isolated system of one neutral beryllium atom and one neutral tungsten atom, lowest state found, impact parameter b = 0, vs. E_cm / scalar-relativistic MP2 (remark: not checked against measurements; lacks spin-orbit coupling, which matters here) / r_min at 1 eV 1.736 angstrom / r_min at 3 eV 1.588 angstrom / r_min at 10 eV 1.302 angstrom / r_min at 30 eV 1.038 angstrom / r_min at 100 eV 0.790 angstrom
isolated system of one neutral technetium atom and one neutral osmium atom, lowest state found, impact parameter b = 0, vs. E_cm / scalar-relativistic r²SCAN (remark: not checked against measurements) / r_min at 300 eV 0.948 angstrom / r_min at 1000 eV 0.722 angstrom / r_min at 3000 eV 0.530 angstrom
isolated system of one neutral hydrogen atom and one neutral gold atom, lowest state found, impact parameter b = 0, vs. E_cm / scalar-relativistic LDA (remark: not checked against measurements) / r_min at 1 eV 1.072 angstrom / r_min at 3 eV 1.018 angstrom / r_min at 10 eV 0.900 angstrom / r_min at 30 eV 0.740 angstrom / r_min at 100 eV 0.544 angstrom / r_min at 300 eV 0.3761 angstrom
isolated system of one neutral lanthanum atom and one neutral lutetium atom, lowest state found, impact parameter b = 0, vs. E_cm / scalar-relativistic ωB97M-V (remark: not checked against measurements) / r_min at 1000 eV 0.745 angstrom / r_min at 3000 eV 0.552 angstrom
an isolated pair of neutral K and Tc atoms, lowest electronic state found, head-on collision, by centre-of-mass energy / scalar-relativistic CCSD(T) (remark: not checked against measurements; less sure, as one determinant describes the pair poorly) / r_min at 1 eV 2.245 angstrom
isolated system of one neutral sulfur atom and one neutral tellurium atom, lowest state found, impact parameter b = 0, vs. E_cm / scalar-relativistic LDA (remark: not checked against measurements) / r_min at 1000 eV 0.578 angstrom
isolated system of one neutral hydrogen atom and one neutral fluorine atom, lowest state found, impact parameter b = 0, vs. E_cm / scalar-relativistic r²SCAN (remark: not checked against measurements) / r_min at 1 eV 0.609 angstrom / r_min at 3 eV 0.582 angstrom / r_min at 10 eV 0.519 angstrom / r_min at 30 eV 0.4233 angstrom / r_min at 100 eV 0.2943 angstrom / r_min at 300 eV 0.1783 angstrom
an isolated pair of neutral Zr and Ru atoms, lowest electronic state found, head-on collision, by centre-of-mass energy / scalar-relativistic Hartree-Fock (remark: not checked against measurements) / r_min at 1 eV 1.953 angstrom / r_min at 3 eV 1.747 angstrom / r_min at 10 eV 1.536 angstrom / r_min at 30 eV 1.346 angstrom / r_min at 100 eV 1.118 angstrom / r_min at 300 eV 0.905 angstrom
isolated system of one neutral niobium atom and one neutral cadmium atom, lowest state found, impact parameter b = 0, vs. E_cm / scalar-relativistic r²SCAN (remark: not checked against measurements) / r_min at 1000 eV 0.694 angstrom / r_min at 3000 eV 0.4911 angstrom
an isolated pair of neutral Ru and Ba atoms, lowest electronic state found, head-on collision, by centre-of-mass energy / scalar-relativistic MP2 (remark: not checked against measurements; less sure, as one determinant describes the pair poorly) / r_min at 1000 eV 0.718 angstrom
an isolated pair of neutral Mn and Mo atoms, lowest electronic state found, head-on collision, by centre-of-mass energy / scalar-relativistic ωB97M-V (remark: not checked against measurements) / r_min at 1 eV 1.907 angstrom / r_min at 3 eV 1.621 angstrom / r_min at 10 eV 1.397 angstrom / r_min at 30 eV 1.212 angstrom / r_min at 100 eV 0.992 angstrom / r_min at 300 eV 0.794 angstrom
an isolated pair of neutral I and Ba atoms, lowest electronic state found, head-on collision, by centre-of-mass energy / scalar-relativistic PBE0 (remark: not checked against measurements) / r_min at 1 eV 2.286 angstrom / r_min at 3 eV 2.193 angstrom / r_min at 10 eV 1.990 angstrom / r_min at 30 eV 1.716 angstrom / r_min at 100 eV 1.352 angstrom / r_min at 300 eV 1.037 angstrom
isolated system of one neutral calcium atom and one neutral tungsten atom, lowest state found, impact parameter b = 0, vs. E_cm / scalar-relativistic MP2 (remark: not checked against measurements; lacks spin-orbit coupling, which matters here) / r_min at 10 eV 1.576 angstrom / r_min at 30 eV 1.344 angstrom / r_min at 100 eV 1.071 angstrom
an isolated pair of neutral C and Sc atoms, lowest electronic state found, head-on collision, by centre-of-mass energy / scalar-relativistic PBE0 (remark: not checked against measurements) / r_min at 1 eV 1.300 angstrom / r_min at 3 eV 1.232 angstrom / r_min at 10 eV 1.091 angstrom / r_min at 30 eV 0.920 angstrom / r_min at 100 eV 0.717 angstrom / r_min at 300 eV 0.522 angstrom
an isolated pair of neutral He and Zr atoms, lowest electronic state found, head-on collision, by centre-of-mass energy / scalar-relativistic LDA (remark: not checked against measurements) / r_min at 1000 eV 0.2556 angstrom / r_min at 3000 eV 0.1445 angstrom
isolated system of one neutral cadmium atom and one neutral tungsten atom, lowest state found, impact parameter b = 0, vs. E_cm / scalar-relativistic ωB97M-V (remark: not checked against measurements; lacks spin-orbit coupling, which matters here) / r_min at 1 eV 2.274 angstrom / r_min at 3 eV 2.085 angstrom / r_min at 10 eV 1.810 angstrom / r_min at 30 eV 1.527 angstrom / r_min at 100 eV 1.222 angstrom
isolated system of one neutral krypton atom and one neutral barium atom, lowest state found, impact parameter b = 0, vs. E_cm / scalar-relativistic PBE0 (remark: not checked against measurements) / r_min at 1000 eV 0.697 angstrom / r_min at 3000 eV 0.4901 angstrom
system of two uncharged Ne atoms in free space, lowest state found, impact parameter b = 0, vs. E_cm / scalar-relativistic CCSD(T) (remark: the same calculation in r2SCAN missed its lab check on noble gases' repulsion below 80 eV) / r_min at 1 eV 1.783 angstrom / r_min at 3 eV 1.548 angstrom / r_min at 10 eV 1.289 angstrom / r_min at 30 eV 1.047 angstrom / r_min at 100 eV 0.690 angstrom / r_min at 300 eV 0.4826 angstrom
an isolated pair of neutral Si atoms, lowest electronic state found, head-on collision, by centre-of-mass energy / scalar-relativistic LDA (remark: not checked against measurements) / r_min at 1 eV 1.576 angstrom / r_min at 3 eV 1.508 angstrom / r_min at 10 eV 1.353 angstrom / r_min at 30 eV 1.124 angstrom / r_min at 100 eV 0.828 angstrom / r_min at 300 eV 0.604 angstrom
an isolated pair of neutral Mo and Cd atoms, lowest electronic state found, head-on collision, by centre-of-mass energy / scalar-relativistic PBE0 (remark: not checked against measurements) / r_min at 1 eV 2.308 angstrom / r_min at 3 eV 2.095 angstrom / r_min at 10 eV 1.802 angstrom / r_min at 30 eV 1.504 angstrom / r_min at 100 eV 1.185 angstrom / r_min at 300 eV 0.930 angstrom
isolated system of one neutral helium atom and one neutral xenon atom, lowest state found, impact parameter b = 0, vs. E_cm / scalar-relativistic Hartree-Fock (remark: the same calculation in r2SCAN missed its lab check on noble gases' repulsion below 80 eV) / r_min at 1000 eV 0.2932 angstrom / r_min at 3000 eV 0.1685 angstrom
isolated system of one neutral selenium atom and one neutral niobium atom, lowest state found, impact parameter b = 0, vs. E_cm / scalar-relativistic ωB97M-V (remark: not checked against measurements) / r_min at 1000 eV 0.624 angstrom / r_min at 3000 eV 0.448 angstrom
isolated system of one neutral rubidium atom and one neutral barium atom, lowest state found, impact parameter b = 0, vs. E_cm / scalar-relativistic LDA (remark: not checked against measurements) / r_min at 1 eV 2.801 angstrom / r_min at 3 eV 2.388 angstrom / r_min at 10 eV 1.992 angstrom / r_min at 30 eV 1.641 angstrom / r_min at 100 eV 1.277 angstrom / r_min at 300 eV 0.967 angstrom
isolated system of one neutral fluorine atom and one neutral mercury atom, lowest state found, impact parameter b = 0, vs. E_cm / scalar-relativistic PBE0 (remark: not checked against measurements) / r_min at 1000 eV 0.516 angstrom / r_min at 3000 eV 0.3502 angstrom
an isolated pair of neutral Ni and Cu atoms, lowest electronic state found, head-on collision, by centre-of-mass energy / scalar-relativistic MP2 (remark: not checked against measurements; less sure, as one determinant describes the pair poorly) / r_min at 30 eV 1.198 angstrom
isolated system of one neutral sodium atom and one neutral lanthanum atom, lowest state found, impact parameter b = 0, vs. E_cm / scalar-relativistic Hartree-Fock (remark: not checked against measurements) / r_min at 1000 eV 0.526 angstrom / r_min at 3000 eV 0.3526 angstrom
an isolated pair of neutral Br and Cs atoms, lowest electronic state found, head-on collision, by centre-of-mass energy / scalar-relativistic Hartree-Fock (remark: not checked against measurements) / r_min at 1000 eV 0.693 angstrom / r_min at 3000 eV 0.4849 angstrom
an isolated pair of neutral Ni and Pt atoms, lowest electronic state found, head-on collision, by centre-of-mass energy / scalar-relativistic PBE0 (remark: not checked against measurements; lacks spin-orbit coupling, which matters here) / r_min at 1 eV 1.745 angstrom / r_min at 3 eV 1.674 angstrom / r_min at 10 eV 1.528 angstrom / r_min at 30 eV 1.332 angstrom / r_min at 100 eV 1.088 angstrom
isolated system of one neutral hafnium atom and one neutral platinum atom, lowest state found, impact parameter b = 0, vs. E_cm / scalar-relativistic ωB97M-V (remark: not checked against measurements; lacks spin-orbit coupling, which matters here) / r_min at 1 eV 1.779 angstrom / r_min at 3 eV 1.727 angstrom / r_min at 10 eV 1.610 angstrom / r_min at 30 eV 1.440 angstrom / r_min at 100 eV 1.209 angstrom
an isolated pair of neutral Mg and Ag atoms, lowest electronic state found, head-on collision, by centre-of-mass energy / scalar-relativistic Hartree-Fock (remark: not checked against measurements) / r_min at 1 eV 2.110 angstrom / r_min at 3 eV 1.856 angstrom / r_min at 10 eV 1.545 angstrom / r_min at 30 eV 1.274 angstrom / r_min at 100 eV 1.000 angstrom / r_min at 300 eV 0.749 angstrom
isolated system of one neutral helium atom and one neutral beryllium atom, lowest state found, impact parameter b = 0, vs. E_cm / scalar-relativistic CCSD(T) (remark: not checked against measurements) / r_min at 1000 eV 0.0790 angstrom
an isolated pair of neutral K and Rh atoms, lowest electronic state found, head-on collision, by centre-of-mass energy / scalar-relativistic MP2 (remark: not checked against measurements) / r_min at 30 eV 1.272 angstrom / r_min at 100 eV 1.019 angstrom / r_min at 300 eV 0.803 angstrom / r_min at 1000 eV 0.575 angstrom / r_min at 3000 eV 0.393 angstrom